Computed values

| Crystal | System | Theory | Remark | Energy of segregation from the centre of the film (negative if favourable) [eV per Mg] |
|---|---|---|---|---|
| a free-standing (101) film of 6 cation layers cut from tetragonal (P42/nmc) Hf0.5Zr0.5O2 | indexed on a 3.6 × 3.6 × 5.2 Å cell, Hf and Zr in alternate planes, bare, doped with 1 Mg for Hf and 1 O vacancy per 45 Å² cell, dopants in the outermost cation layer | PBEsol on r2SCAN+rVV10 geometries | the same calculation in r2SCAN+rVV10 missed its lab check; the doped film is only metastable; includes the doped film's leaving its phase with the dopants in the middle | -0.181 |